First-principles data

formula, space group, system, theory, remark, result, experiment
HfPdSi, "Pnma, no. 62", -, PBEsol, -, bulk modulus 186 GPa, -
W2GaSi3, "P4mm, no. 99", -, PET-OMat-S (machine-learned potential), -, lowest optical phonon at the zone centre (negative if imaginary) 124.2 cm⁻¹, -
VCo3Al2, "P4/mmm, no. 123", in the ZrCo3Al2 lattice, PBEsol, -, density of states within about 0.2 eV of the Fermi level 0.831 states/eV per atom; spin polarisation near the Fermi level 43.84 %; largest spin moment on one atom 0.755 μB, -
La4CSeS2, "P2/m, no. 10", -, r2SCAN, -, energy of formation -1.9 eV/atom, -
TiNi2, "Fd-3m, no. 227", -, OFR2, -, volume 12 Å³/atom, -
CaYAgZn, F-43m, -, HSE06, doubtful: it includes the strain energy of another functional's geometry, energy of formation -0.3 eV/atom, -
Pd2PtAu, P4/mmm, on the lattice of Pd2CoAu, PBEsol, -, computed band gap 0.0 eV, -
RbK3Zn2As2H2, "Pm, no. 6", "ε_[001] = -1.2%, uniaxial", LDA, -, "energy relative to the unstrained cell 0.242 meV/atom; uniaxial stress, positive in tension -0.273 GPa", -
Pt3Cd, "Pm-3m, no. 221", (001) in-plane biaxial strain of +0.8%, GAM, without LO-TO splitting, top optical phonon 189 cm-1, -
Cd2InSbO6, "R3, no. 146", -, PBEsol, -, energy of formation -1.4 eV/atom, -
Au3VSe4, "P-43m, no. 215", -, r2SCAN, -, lowest optical phonon at the zone centre (negative if imaginary) 25.34 cm⁻¹, -
Fr2Ga2Sb2O, "C2/m, no. 12", -, r2SCAN+D3(BJ), doubtful, static permittivity 13, -
InGa3P2Sb2, R3m, -, PBEsol, -, energy of formation -0.1 eV/atom, -
Sr2Ru2NiIrAs4, "C222, no. 21", (010) in-plane biaxial strain of -2.4%, PBEsol, without LO-TO splitting, top optical phonon 295 cm-1, -
TaVMn4Ga2, "I4/mmm, no. 139", -, PET-OMat-S (machine-learned potential), -, elastic Debye temperature 431.6 K, -
cubic YOH, "F-43m, no. 216", -, HSE06, -, computed band gap 5.0 eV, "YOH (fcc): optical gap = 3.6 eV (film, direct allowed transitions, approximate value)"
Ga3P2As, P3m1, -3% biaxial strain in the (0001) plane, PBEsol+D3(BJ), -, volume 20 Å³/atom, -
In3Al2AsSb4, "R3m, no. 160", -, M08-HX, -, computed smallest direct gap 2.570 eV, -
SnSi3, "P2/m, no. 10", -, LDA, -, volume 22 Å³/atom, -
TiPdIn, "P6_3/mmc, no. 194", -, r2SCAN, -, volume 17 Å³/atom, -
NiIn2, Fm-3m, -, HSE06, -, elastic constant C44 34.33 GPa; Poisson's ratio (Hill average) 0.313; longitudinal speed of sound in a polycrystal 4.152 km/s; transverse speed of sound in a polycrystal 2.166 km/s; elastic Debye temperature 267.9 K, -
CsAgO2, "C2/c, no. 15", in the RbAgO2 lattice, r2SCAN+D3(BJ), -, computed band gap 1.5 eV, -
NaO2F2, "C2/m, no. 12", -, HSE06, -, volume 13 Å³/atom, -
YCu2Si, "P6_3/mmc, no. 194", -, HSE06, -, computed band gap 0.0 eV, -
NaCaP, "F-43m, no. 216", -, PET-OMat-S+D3(BJ) (machine-learned potential), -, shear modulus (Hill average) 24.76 GPa; Young's modulus (Hill average) 61.94 GPa; elastic constant C11 80.38 GPa; elastic constant C12 21.98 GPa; elastic constant C44 22.17 GPa; Poisson's ratio (Hill average) 0.251, -
Ti7InN2, "Fm-3m, no. 225", -, SevenNet-0 (machine-learned potential), -, bulk modulus 141 GPa, -
GaAl3As2BiSb, "Cm, no. 8", -, PET-OMAD-S (machine-learned potential), -, transverse speed of sound in a polycrystal 2.349 km/s; elastic Debye temperature 261.9 K, -
Zn3Sc2Os, P4/mmm, -, r2SCAN, -, energy of formation -0.3 eV/atom, -
LiZrRuAs, "F-43m, no. 216", -, TASK, -, hole mass (harmonic mean over directions) 0.610 m_e, -
Ga2At3, "I4_1/amd, no. 141", -, TPSS, doubtful, density of states within about 0.2 eV of the Fermi level 0.146 states/eV per atom, -
TiV2Co6Sn3, "Immm, no. 71", under 16 GPa, LDA, -, computed band gap 0.0 eV, -
Ba2Pd2SiGe5, "Amm2, no. 38", -, SevenNet-0 (machine-learned potential), without LO-TO splitting, top optical phonon 296 cm-1, -